{"formula": "intact In–O bond close to the interface between amorphous SiO₂ and the amorphous InGaZnO₄ beneath it (model 2)", "case": "0.4 Å into the amorphous SiO2 from interface 1, total charge 0, reaction: among the atoms of In-O + H2, a step that breaks H-H and forms In-H and O-H", "xc": "HSE06", "remark": "one path at one site in one model; not checked against measurements", "energy of the initial state relative to the neutral site alone and H2 in the gas [eV]": 0.19, "energy of the final state relative to the neutral site alone and H2 in the gas [eV]": 1.44}
{"formula": "O vacancy close to the interface of a HfO₂/SiO₂ gate stack on Si₀.₇₅Ge₀.₂₅(001) biaxially strained to match Si", "case": "0.7 Å into the amorphous SiO2 from interface 1, the upper (001) face of Si0.75Ge0.25 against SiO2, total charge 0, reaction: Si-Si + H2 → Si-H + H-Si", "xc": "HISS", "remark": "one path at one site in one model; the reactants have a lower arrangement; not checked against measurements", "energy of the initial state relative to the neutral site alone and H2 in the gas [eV]": 0.45}
{"formula": "V_O near the m-HfO₂(001)/a-SiO₂ interface", "case": "5.9 Å into the monoclinic HfO2 from interface 1, total charge 0, reaction: among the atoms of the O vacancy + H2, a step that breaks Hf-H, Hf-H and Hf-H and forms Hf-H and Hf-H", "xc": "RPBE", "remark": "one path at one site in one model; not checked against measurements", "energy of the initial state relative to the neutral site alone and H2 in the gas [eV]": -0.46, "energy of the final state relative to the neutral site alone and H2 in the gas [eV]": -0.41}
{"formula": "a regular Si-Si bond near the interface of SiO2 on Si(001) (model 3)", "case": "1.6 Å into the Si from interface 1, total charge 0, reaction: Si-Si + H2 → Si-H + H-Si", "xc": "r2SCAN+rVV10", "remark": "one path at one site in one model; the reactants have a lower arrangement; not checked against measurements", "energy of the initial state relative to the neutral site alone and H2 in the gas [eV]": 0.71}
{"formula": "O vacancy near the SiO₂/GaN interface, polar faces of GaN", "case": "0.7 Å into the amorphous SiO2 from interface 1, the Ga face, (0001), of GaN against SiO2, total charge 0, reaction: the O vacancy + H2 → 2 H on its cations", "xc": "HSE06", "remark": "one path at one site in one model; not checked against measurements", "energy of the initial state relative to the neutral site alone and H2 in the gas [eV]": 0.04, "energy of the transition state relative to the neutral site alone and H2 in the gas [eV]": 0.43, "energy of the final state relative to the neutral site alone and H2 in the gas [eV]": -1.28}
{"formula": "O vacancy in the near-interface region of amorphous Al₂O₃ on (001)-oriented bixbyite In₂O₃", "case": "2.4 Å into the bixbyite In2O3 from interface 1, total charge 0, reaction: the O vacancy + H2 → 2 H on its cations", "xc": "HISS", "remark": "one path at one site in one model; not checked against measurements", "energy of the initial state relative to the neutral site alone and H2 in the gas [eV]": 1.38, "energy of the transition state relative to the neutral site alone and H2 in the gas [eV]": 1.78}
{"formula": "V_O near the a-HfO₂/a-In₃GaZn₂O₈ interface", "case": "2.8 Å into the amorphous In3GaZn2O8 from interface 2, total charge 0, reaction: the O vacancy + H2 → 2 H on its cations", "xc": "r2SCAN+rVV10", "remark": "one path at one site in one model; not checked against measurements", "energy of the initial state relative to the neutral site alone and H2 in the gas [eV]": 0.55, "energy of the transition state relative to the neutral site alone and H2 in the gas [eV]": 1.20, "energy of the final state relative to the neutral site alone and H2 in the gas [eV]": 0.04}
{"formula": "regular network Hf-O bond near the interface of a-InGaZn₄O₇ with an a-HfO₂ overlayer", "case": "1.7 Å into the amorphous HfO2 from interface 2, total charge 0, reaction: Hf-O + H2 → Hf-H + H-O", "xc": "HSE06", "remark": "one path at one site in one model; not checked against measurements", "energy of the initial state relative to the neutral site alone and H2 in the gas [eV]": 2.05, "energy of the transition state relative to the neutral site alone and H2 in the gas [eV]": 2.40, "energy of the final state relative to the neutral site alone and H2 in the gas [eV]": 1.77}